{"compound": "orthorhombic Mn-Co-Pt compound Mn6Co5Pt", "space_group": "Immm", "system": "neutral Co monovacancy (VCo) (site 1 of 3), 24-atom cell, μi = μi(pure element)", "method": "PET-OMat-S (machine-learned potential)", "defect formation energy [eV]": 1.48}
{"compound": "orthorhombic Mo2S3Se", "space_group": "Pmc21", "system": "neutral antisite Se on the S sublattice (SeS) (site 2 of 3), 24-atom cell, μi = μi(pure element)", "method": "HSE06+D3(BJ)", "remark": "doubtful: it includes the strain energy of another functional's geometry", "defect formation energy [eV]": 0.41}
{"compound": "cristobalite-type NOP", "space_group": "I212121", "system": "neutral N monovacancy (VN), 48-atom cell, μi = μi(pure element)", "method": "DFT (r2SCAN)", "defect formation energy [eV]": 3.19}
{"compound": "orthorhombic scandium indium nitride Sc5In3N8", "space_group": "Pmmm", "system": "neutral Sc monovacancy (VSc) (site 2 of 2), 32-atom cell, μi = μi(pure element)", "method": "MACE-MPA-0 (machine-learned potential)", "defect formation energy [eV]": 7.43}
{"compound": "tetragonal magnesium silver titanium selenide MgAg2TiSe4", "space_group": "I-4", "system": "neutral antisite Ti on the Mg sublattice (TiMg), 32-atom cell, μi = μi(pure element)", "method": "r²SCAN+rVV10", "defect formation energy [eV]": 1.09}
{"compound": "NaLi2BiBr6", "space_group": "R3", "system": "neutral Br vacancy (site 2 of 2), 40-atom cell, from the pure elements", "method": "LAK", "remark": "doubtful: it includes the strain energy of another functional's geometry", "defect formation energy [eV]": 2.58}
{"compound": "monoclinic indium aluminum antimonide InAl5Sb6", "space_group": "Pm", "system": "neutral native Al interstitial (Al_i), 24-atom cell, μi = μi(pure element)", "method": "DFT-PBEsol", "remark": "doubtful", "defect formation energy [eV]": 1.99}
{"compound": "CdHgTe2", "space_group": "P3m1", "system": "neutral Cd-on-Te antisite (site 6 of 6), 36-atom cell, from the pure elements", "method": "r²SCAN+D4", "defect formation energy [eV]": 2.17}
{"compound": "rhombohedral Cd4Hg2SSe5", "space_group": "R3", "system": "neutral Hg monovacancy (VHg) (site 2 of 2), 24-atom cell, μi = μi(pure element)", "method": "DFT-PBEsol", "defect formation energy [eV]": 2.47}
{"compound": "trigonal titanium bismuth nitride Ti6Bi2N", "space_group": "P-3m1", "system": "neutral interstitial O atom (O_i), 27-atom cell, μi = μi(pure element)", "method": "hybrid DFT (HSE06)", "remark": "doubtful: it includes the strain energy of another functional's geometry", "defect formation energy [eV]": -3.74}
{"compound": "tetragonal barium zinc gallium germanide Ba2ZnGa4Ge3", "space_group": "P-4m2", "system": "neutral Ba monovacancy (VBa), 30-atom cell, μi = μi(pure element)", "method": "hybrid DFT (HSE06)", "remark": "doubtful: it includes the strain energy of another functional's geometry", "defect formation energy [eV]": 2.91}
{"compound": "tetragonal zinc gallium tin nitride ZnGa2SnN4", "space_group": "I-4", "system": "neutral antisite Sn on the Ga sublattice (SnGa) (site 1 of 2), 40-atom cell, μi = μi(pure element)", "method": "DFT (LDA)", "remark": "doubtful: it includes the strain energy of another functional's geometry", "defect formation energy [eV]": 2.34}
{"compound": "ZrCu4Al8", "space_group": "Immm", "system": "neutral Al vacancy (site 3 of 4), 26-atom cell, from the pure elements", "method": "r²SCAN+SOC", "remark": "doubtful: it includes the strain energy of another functional's geometry", "defect formation energy [eV]": 0.33}
{"compound": "orthorhombic Mo-Ru-Ir-Pt compound Mo3RuIrPt", "space_group": "Amm2", "system": "neutral antisite Ru on the Pt sublattice (RuPt) (site 1 of 2), 36-atom cell, μi = μi(pure element)", "method": "N12", "remark": "doubtful: it includes the strain energy of another functional's geometry", "defect formation energy [eV]": 0.38}
{"compound": "Hf2TiS2Se4", "space_group": "P-3m1", "system": "neutral S vacancy, 36-atom cell, from the pure elements", "method": "HSE06+D3(BJ)", "remark": "doubtful: it includes the strain energy of another functional's geometry", "defect formation energy [eV]": 2.80}
{"compound": "monoclinic scandium indium aluminum nitride ScIn6AlN8", "space_group": "C2/m", "system": "neutral N monovacancy (VN) (site 3 of 4), 32-atom cell, μi = μi(pure element)", "method": "r²SCAN+rVV10", "defect formation energy [eV]": 3.06}